* Ti3Ta2NbRu6 [P-3m1], neutral Nb-on-Ru antisite (next to 1 Nb, 3 Ta and 4 Ti), 36-atom cell: rev-vdW-DF2 density of states within about 0.4 eV of the Fermi level 0.856 states/eV per atom
* Zn3Se2Te [Cc], (010) slab, film 12.3 angstroms in thickness: HSE06 surface energy 0.3 J/m²
* Mg4Au2In [R-3m], V_Mg⁰ center (10-fold site), 28-atom supercell, referenced to the pure elements: MS1 formation energy 0.7 eV
* CaMg2S3 [Immm]: HISS (remark: doubtful) electron effective mass 0.41 electron masses
* FrLiHgSe2 [I-4m2], (100) surface, 6.6 Å film: TASK electron affinity 2.8 eV
* LaIrSbO [P4/nmm]: SevenNet-l3i5 (machine-learned potential) elastic constant C44 18.34 GPa, Poisson's ratio (Hill average) 0.368, longitudinal speed of sound in a polycrystal 3.355 km/s, transverse speed of sound in a polycrystal 1.532 km/s, elastic Debye temperature 186.5 K
* Mg2Zn2Al [P4/mbm], (100) slab, film 9.9 angstroms in thickness: PBEsol work function 3.6 eV
* ZrTi2Sn2S10 [P3m1], Br_S center (site 6 of 10), 1/30 substitution: HSE06+D3(BJ) theoretical gap between filled and empty levels 0.000 eV